Computed values

Q: What does r²SCAN+rVV10 give for triclinic HgY2S4 (space group P-1)?
A: The magnetic moment per atom is 0.0 μB per atom.

Q: What does r2SCAN give for the (101) surface of L10 PtZn (space group P4/mmm)?
A: The work function φ is 5.0 eV.

Task: estimate the r²SCAN+rVV10 result for cubic Sn2Ir (space group Fm-3m).
Answer: ρ_calc 11.18 g/cm3, cohesive energy 5.16 eV per atom and DOS at EF 0.393 per eV per atom

Q: What does r2SCAN give for ε-tricopper antimonide (space group Pmmn)?
A: The calculated bandgap energy is 0.0 eV.

Q: What does r2SCAN give for cubic Al7Cu16Zr6 (space group Fm-3m)?
A: The ρ_calc is 6.97 g/cm3, the energy above the convex hull of competing phases is -35 meV per atom, the cohesive energy is 4.58 eV per atom and the DOS at EF is 0.39 per eV per atom.

Task: estimate the r²SCAN+rVV10 result for monoclinic LaCaI5 (space group P2/m).
Answer: ρ_calc 4.68 g/cm3, energy above the convex hull of competing phases 81 meV per atom and cohesive energy 3.68 eV per atom

Q: What does r2SCAN give for tetragonal Pd2RbS2 (space group I4/mmm)?
A: The formation enthalpy is -0.5 eV per atom.

Q: What does r2SCAN give for cubic PtBaNaSb (space group F-43m)?
A: The ρ_calc is 8.04 g/cm3, the cohesive energy is 3.42 eV per atom and the DOS at EF is 0.01 per eV per atom.

Task: estimate the HSE (33% exact exchange) defect energies in mass action result for CuBr containing 10^20.5 Li atoms/cm³, grown at 100 °C and anion richness 1 (0 = anion-poor, 1 = anion-rich).
Answer: log₁₀ of the hole density in cm⁻³ 18.70, common logarithm of the solubility per cubic centimeter 21.43 and supersaturation (μ − μ_sat) -0.0687 eV

Task: estimate the r2SCAN result for Ca2Si3 (space group Cmcm).
Answer: formation enthalpy -0.5 eV per atom

Task: estimate the r2SCAN result for cubic Pd2YLu (space group Fm-3m).
Answer: volume per atom 21 Å³/atom

Q: What does r2SCAN give for the (001) surface of SrSc4Au4 (space group P4/nmm)?
A: The surface formation energy is 0.5 J/m2.